formula  symmetry  case  method  remark  result
SnGeSi4N8  Pm, #6  -  GFN1-xTB (tight binding)  -  m_h* (harmonic average over directions) 2.148 m_e; G_VRH 67.04 GPa; polycrystalline Young's modulus (Hill) 172.9 GPa; Poisson's ratio (Voigt–Reuss–Hill average) 0.290; Vickers hardness (empirical model) 10.12 GPa
Ga3Al3NAs5  Pmm2, #25  +1.6% biaxial strain parallel to (001)  PBE  -  m_h* (harmonic average over directions) 0.449 m_e; E_strained − E_unstrained 3.859 meV per atom; direction-averaged in-plane stress σ_ip (positive for tension) 1.798 GPa
SnGeS2Se2  Pm, #6  -  PBE+D3(BJ)  doubtful: the gap is so narrow that the bands may be inverted  m_h* (harmonic average over directions) 0.579 m_e
PbSrHfSnO6  Pmmm  at 3 GPa  PBE  doubtful  m_h* (harmonic average over directions) 1.575 m_e